Simulation summary

compound & space group & case & functional & remark & result \\
\hline
TaV2C2 & Immm & - & HSE06 & - & calculated band gap 0.00 eV \\
rhombohedral ZrTi3Fe2Al6 & R3m, rhombohedral & - & PBEsol & - & V/N 15.1 Å^3/atom \\
Ni3CuPt2 & C2/m & - & r2SCAN & - & formation energy from the elements -0.04 eV per atom \\
hexagonal NbPdS2 & P-6m2, hexagonal & - & r2SCAN & - & DOS within ~0.2 eV of E_F 0.533 states/eV per atom; mean Fermi speed 3.444 10⁵ m/s; ħω_p (directional average) 3.233 eV; ħω_p,ab 3.425 eV; ħω_p,c 2.809 eV; direction-averaged ρλ 18.39 10⁻¹⁶ Ω m² \\
rhombohedral LaPtNiZn & R3m, rhombohedral & - & r2SCAN & - & bulk resistivity at room temperature 22.6 μΩ-cm \\
cubic ZrPtGe & F-43m, cubic & - & rMGGAC & - & hole conductivity effective mass (directional harmonic mean) 0.394 m_0 \\
hexagonal HfMoNi6 & P-6m2, hexagonal & - & PBEsol & - & bulk resistivity at room temperature 28.5 μΩ-cm \\
CdZnSeTe & Pmm2 & - & Hartree-Fock & - & calculated band gap 7.31 eV \\
CuAlSeS & Cm & - & HSEsol & doubtful & calculated band gap 0.43 eV \\
NaSrAs & F-43m & - & PET-MAD-S 1.6 (machine-learned potential) & - & bulk modulus B 31 GPa \\
cubic ZrRhCoAl & F-43m, cubic & - & rev-vdW-DF2 & not the ground state & DOS within ~0.2 eV of E_F 0.576 states/eV per atom; mean Fermi speed 3.149 10⁵ m/s; spin polarization near E_F 25.61 %; maximum atom-resolved spin moment 0.716 μB \\
monoclinic ZrGe3S2Se6 & Pm, monoclinic & - & rVV10 & - & DOS within ~0.4 eV of E_F 0.365 states/eV per atom; isotropic shear modulus μ (Hill approximation) 11.58 GPa; Young's modulus E in the Hill approximation 30.65 GPa; Hill-averaged Poisson ratio 0.323 \\
rhombohedral CdTi2C & R3m, rhombohedral & - & PET-OMat-S (machine-learned potential) & - & lowest optical phonon frequency at Γ (imaginary shown as negative) 77.00 1/cm \\
ZrPtS3Te & P3m1 & +0.5% biaxial strain in the (0001) plane & r²SCAN+rVV10+SOC & - & ΔE vs. the undeformed cell 0.540 meV/atom; average in-plane stress (tensile positive) 0.791 GPa \\
monoclinic ScBiO3 & Cc, monoclinic & under biaxial strain of +3% in the (100) plane, other dimensions fixed & r2SCAN & - & calculated band gap 3.45 eV \\
tetragonal bismuth oxide iodide & - & - & rev-vdW-DF2 & - & lowest optical phonon frequency at Γ (imaginary shown as negative) 50.01 1/cm \\
tetragonal LaNb2Ru3 & P4/mmm, tetragonal & (100) biaxial strain, ε = +2.4% & LDA (VWN) & - & calculated band gap 0.00 eV \\
trigonal Al6PAs3Sb2 & P3m1, trigonal & - & PET-OMat-S (machine-learned potential) & - & elastic tensor component C44 27.41 GPa; Hill-averaged Poisson ratio 0.267; Vickers hardness (empirical model) 5.012 GPa; polycrystalline longitudinal sound velocity 5.362 km s⁻¹; polycrystalline transverse sound velocity 3.022 km s⁻¹; Debye temperature from elastic wave velocities 341.5 K \\
hexagonal CsRbLa2O4 & P-6m2, hexagonal & - & SevenNet-0 (machine-learned potential) & - & elastic tensor component C44 13.58 GPa; Hill-averaged Poisson ratio 0.322; polycrystalline longitudinal sound velocity 4.139 km s⁻¹; polycrystalline transverse sound velocity 2.121 km s⁻¹; Debye temperature from elastic wave velocities 257.3 K \\
trigonal BaGaBi & P3m1, trigonal & - & LDA & without LO-TO splitting & highest Γ-point phonon frequency 156 1/cm \\
ScPtNiGa & P-6m2 & - & PET-OMat-S (machine-learned potential) & - & lowest optical phonon frequency at Γ (imaginary shown as negative) 64.96 1/cm \\
tetragonal V3Mo5 & P4/mmm, tetragonal & (001) biaxial strain, ε = -1.5% & r2SCAN & - & DOS within ~0.2 eV of E_F 0.535 states/eV per atom; ΔE vs. the undeformed cell 9.845 meV/atom; average in-plane stress (tensile positive) -7.582 GPa \\
Ag2SbTe & P-6m2 & - & r2SCAN & doubtful & mean Fermi speed 7.793 10⁵ m/s \\
tetragonal TiNiCu & I4mm, tetragonal & - & r²SCAN-L & - & formation energy from the elements -0.30 eV per atom \\